Simulation summary

With PBEsol on HSE06 geometries, we obtain for the vacancy-Mg pair (Va(Zn)–Mg(Zn)) in ZnO (charge 0, spin 1, about C1 symmetry, nucleus: Zn with 4 O at 1.94 to 2.00 Å, 3.97 Å from the atom with the most spin) a ⁶⁷Zn quadrupolar coupling constant CQ of 11.4 MHz and a spin-up minus spin-down electron count in the atom's Voronoi cell of 0.017 electrons.